Computed values

Crystal; Space group; Method; Result; measured
tetragonal Rh4Zn3Ge; P4/mmm; r²SCAN, quasi-harmonic to first order; "αV/3 at 300 K (r2SCAN) 10.9 ppm/°C; average linear thermal expansion coefficient from 300 to 1000 K calculated with r2SCAN 11.4 ppm/°C; Grüneisen γ (300 K, r²SCAN) 2.22; constant-volume thermal pressure coefficient at 300 K from the r2SCAN functional 6.54 MPa/K"; -
trigonal MnCo3Ge2; P-3m1; r²SCAN, quasi-harmonic to first order; "αV/3 at 300 K (r2SCAN) 13.0 ppm/°C; average linear thermal expansion coefficient from 300 to 1000 K calculated with r2SCAN 13.9 ppm/°C; Grüneisen γ (300 K, r²SCAN) 2.18; constant-volume thermal pressure coefficient at 300 K from the r2SCAN functional 7.13 MPa/K"; -
paolovite (Pd2Sn); -; r²SCAN, quasi-harmonic to first order; "αV/3 at 300 K (r2SCAN) 14.75 ppm/°C; average linear thermal expansion coefficient from 300 to 1000 K calculated with r2SCAN 15.1 ppm/°C; Grüneisen γ (300 K, r²SCAN) 2.55; constant-volume thermal pressure coefficient at 300 K from the r2SCAN functional 6.12 MPa/K"; -
Cr3Si-type Mo3Si; -; r²SCAN, quasi-harmonic to first order; "αV/3 at 300 K (r2SCAN) 5.8 ppm/°C; average linear thermal expansion coefficient from 300 to 1000 K calculated with r2SCAN 6.3 ppm/°C; Grüneisen γ (300 K, r²SCAN) 1.75; constant-volume thermal pressure coefficient at 300 K from the r2SCAN functional 4.53 MPa/K"; linear thermal expansion coefficient 7.11 10⁻⁶/K (cubic)
Sm2Ir2Cu; Immm; r²SCAN, quasi-harmonic to first order; "αV/3 at 300 K (r2SCAN) 10.62 ppm/°C; average linear thermal expansion coefficient from 300 to 1000 K calculated with r2SCAN 10.9 ppm/°C; Grüneisen γ (300 K, r²SCAN) 1.96; constant-volume thermal pressure coefficient at 300 K from the r2SCAN functional 3.99 MPa/K"; -
3C-SiC; -; r²SCAN, quasi-harmonic to first order; "αV/3 at 300 K (r2SCAN) 2.46 ppm/°C; average linear thermal expansion coefficient from 300 to 1000 K calculated with r2SCAN 4.3 ppm/°C; Grüneisen γ (300 K, r²SCAN) 0.77; constant-volume thermal pressure coefficient at 300 K from the r2SCAN functional 1.64 MPa/K"; "linear thermal expansion coefficient 4 10⁻⁶/K (cubic, single crystal, whisker); SiC (phase not stated): Grüneisen parameter 0.76 (300 K)"
rhombohedral ErSiO; R-3m; r²SCAN, quasi-harmonic to first order; "αV/3 at 300 K (r2SCAN) 7.4 ppm/°C; average linear thermal expansion coefficient from 300 to 1000 K calculated with r2SCAN 8.4 ppm/°C; Grüneisen γ (300 K, r²SCAN) 1.25; constant-volume thermal pressure coefficient at 300 K from the r2SCAN functional 2.59 MPa/K; coefficient of thermal expansion αa in the a direction at 300 K calculated with r2SCAN 6.0 ppm/°C; axial thermal expansivity along b at T = 300 K from r²SCAN 6.0 ppm/°C"; -
monoclinic Mg2ZnTe3; Cc; r²SCAN, quasi-harmonic to first order; "αV/3 at 300 K (r2SCAN) 6.8 ppm/°C; average linear thermal expansion coefficient from 300 to 1000 K calculated with r2SCAN 7.3 ppm/°C; Grüneisen γ (300 K, r²SCAN) 0.67; constant-volume thermal pressure coefficient at 300 K from the r2SCAN functional 0.82 MPa/K"; -
monoclinic NaTa3O8; P21/c; r²SCAN, quasi-harmonic to first order; "αV/3 at 300 K (r2SCAN) 6.3 ppm/°C; average linear thermal expansion coefficient from 300 to 1000 K calculated with r2SCAN 7.5 ppm/°C; Grüneisen γ (300 K, r²SCAN) 0.90; constant-volume thermal pressure coefficient at 300 K from the r2SCAN functional 2.31 MPa/K"; -
defect chalcopyrite MnGa2S4; -; r²SCAN, quasi-harmonic to first order; "αV/3 at 300 K (r2SCAN) 7.1 ppm/°C; average linear thermal expansion coefficient from 300 to 1000 K calculated with r2SCAN 7.9 ppm/°C; Grüneisen γ (300 K, r²SCAN) 0.56; constant-volume thermal pressure coefficient at 300 K from the r2SCAN functional 0.94 MPa/K"; -
orthorhombic BaNb2O6; C2221; r²SCAN, quasi-harmonic to first order; "αV/3 at 300 K (r2SCAN) 9.3 ppm/°C; average linear thermal expansion coefficient from 300 to 1000 K calculated with r2SCAN 10.0 ppm/°C; Grüneisen γ (300 K, r²SCAN) 1.11; constant-volume thermal pressure coefficient at 300 K from the r2SCAN functional 2.58 MPa/K"; -
Zn2SiO4-III; Pnma; r²SCAN+rVV10, quasi-harmonic to first order; "αV/3 at 300 K (r2SCAN) 2.1 ppm/°C; average linear thermal expansion coefficient from 300 to 1000 K calculated with r2SCAN 3.5 ppm/°C; Grüneisen γ (300 K, r²SCAN) 0.23; constant-volume thermal pressure coefficient at 300 K from the r2SCAN functional 0.53 MPa/K"; "Zn2SiO4 (R-3): linear thermal expansion coefficient 2.95 10⁻⁶/K (298 to 773 K); Zn2SiO4 (willemite, R-3): Grüneisen parameter 0.52 (high-temperature limit, thermal expansion)"
zinc-blende Ge0.5Si0.5; F-43m; r²SCAN, quasi-harmonic to first order; "αV/3 at 300 K (r2SCAN) 4.55 ppm/°C; average linear thermal expansion coefficient from 300 to 1000 K calculated with r2SCAN 5.4 ppm/°C; Grüneisen γ (300 K, r²SCAN) 0.68; constant-volume thermal pressure coefficient at 300 K from the r2SCAN functional 1.13 MPa/K"; -
Magnéli phase V5O9; P-1; r²SCAN, quasi-harmonic to first order; "αV/3 at 300 K (r2SCAN) 6.8 ppm/°C; average linear thermal expansion coefficient from 300 to 1000 K calculated with r2SCAN 7.9 ppm/°C; Grüneisen γ (300 K, r²SCAN) 1.31; constant-volume thermal pressure coefficient at 300 K from the r2SCAN functional 4.24 MPa/K"; -
orthorhombic Pd3Cu13; Amm2; r²SCAN, quasi-harmonic to first order; "αV/3 at 300 K (r2SCAN) 14.31 ppm/°C; average linear thermal expansion coefficient from 300 to 1000 K calculated with r2SCAN 14.9 ppm/°C; Grüneisen γ (300 K, r²SCAN) 2.16; constant-volume thermal pressure coefficient at 300 K from the r2SCAN functional 6.99 MPa/K"; -
FeCoSi2; P21; r²SCAN, quasi-harmonic to first order; "αV/3 at 300 K (r2SCAN) 8.8 ppm/°C; average linear thermal expansion coefficient from 300 to 1000 K calculated with r2SCAN 10.12 ppm/°C; Grüneisen γ (300 K, r²SCAN) 1.82; constant-volume thermal pressure coefficient at 300 K from the r2SCAN functional 5.89 MPa/K"; -